## antiperovskite RhFe₃N in Pm-3m, no. 221, ε_biax = +1% in the (001) plane
DFT (PBE) results
volume per atom: 11.5 Å^3/atom

## WMoPb₂O₈ in I-4, no. 82, uniaxial [110] strain of -3%, laterally clamped
DFT (PBE) results
remark: doubtful
orientationally averaged effective hole mass (harmonic average): 1.322 m0

## Ga₆P₅As in C222, no. 21
PET-OMat-S (machine-learned potential) results
Voigt–Reuss–Hill shear modulus: 47.46 GPa
Hill-averaged Young's modulus: 116.9 GPa
νH: 0.232
empirically estimated Vickers hardness: 7.166 GPa
polycrystalline longitudinal sound velocity: 5.684 km s⁻¹
aggregate shear-wave velocity VS: 3.359 km s⁻¹

## NiRu₄Mo₃B₂ in P4/mbm, no. 127
DFT (PBE) results
a-axis length: 9.309 angstrom
cell parameter along the c axis: 2.894 angstrom

## ZrGe3O8 in P2/c, P2/c order with 50% unlike pairs
MACE-MPA-0 (machine-learned potential) results
E − E(C222 ordering): 8.759 meV atom⁻¹

## Al₃In₅N₈ in P3m1, no. 156
r2SCAN+rVV10 results
electron effective mass m*: 0.13 m0

## Pb₃CdSTe₃ in Pmm2, no. 25
revPBE results
computed Eg^dir: 0.998 eV

## silver nitrite in Imm2, no. 44
r2SCAN+D3(BJ) results
remark: doubtful
shortest O–neighbor distance in the first coordination shell: 1.251 angstrom
distance from O to its farthest first-shell neighbor: 1.251 angstrom

## VWZr₂O₈ in Cmmm, no. 65, -1.5% biaxial strain parallel to (001), zero out-of-plane strain
DFT (r2SCAN) results
nearest-neighbor distance averaged over all atoms: 1.961 angstrom
shortest V–neighbor distance in the first coordination shell: 1.992 angstrom
distance from V to its farthest first-shell neighbor: 2.129 angstrom

## Co₄HfSc in F-43m, no. 216
SevenNet-0 (machine-learned potential) results
lowest ω_opt(Γ) (< 0 if imaginary): 90.70 cm-1

## NiAs-type CuSn in P6₃/mmc, no. 194, uniaxial [0001] strain of -4.5%, laterally clamped
DFT (PBE) results
computed band gap Eg: 0.00 eV

## AlCoAg₂ in Fm-3m, no. 225
DFT (PBE) results
a-axis length: 6.237 angstrom
ρ: 8.256 g/cm³
nearest-neighbor distance averaged over all atoms: 2.701 angstrom

## AlB2P3 in P3m1, +0.5% uniaxial strain along [0001]
GLLB-SC results
electron effective mass m*: 0.39 m0

## SnSi4C5 in R3m, +0.75% biaxial strain in the (10-10) plane
PET-MAD-S 1.6 (machine-learned potential) results
strain-induced change in total energy: 1.889 meV atom⁻¹
average in-plane stress (tensile positive): 3.478 GPa

## ScGe₂SbS₅ in P3m1, no. 156
GLLB-SC results
orientationally averaged effective hole mass (harmonic average): 0.686 m0

## ZnCdTe2 in P-4m2, +2.4% biaxial strain in the (001) plane
DFT-LDA results
volume per atom: 30.0 Å^3/atom